Computed values

Compound & Symmetry & System & Functional & Result \\
\hline
Sc$_2$AlGaN$_4$ & No. 12 & - & r2SCAN meta-GGA & lowest Γ-point phonon frequency excluding acoustic modes (imaginary reported as negative) 148.2 cm-1; mean electronic dielectric constant ε$_∞$ 7.547; long-wavelength index of refraction (isotropic average) 2.747 \\
KPbIrH6 & F-43m & - & r2SCAN meta-GGA & lowest Γ-point phonon frequency excluding acoustic modes (imaginary reported as negative) 46.82 cm-1 \\
chalcopyrite CuAlSe2 & I-42d & +2.25% uniaxial strain along [110] & LC-ωPBE & lowest Γ-point phonon frequency excluding acoustic modes (imaginary reported as negative) 66.72 cm-1 \\
Zn$_2$CdGe$_3$As$_6$ & No. 5 & - & r2SCAN meta-GGA & lowest Γ-point phonon frequency excluding acoustic modes (imaginary reported as negative) 57.71 cm-1 \\